First-principles data

Be (space group No. 194) was studied in r²SCAN+rVV10 (remark: without LO-TO splitting), where its highest optical phonon frequency at Γ equals 713 cm-1.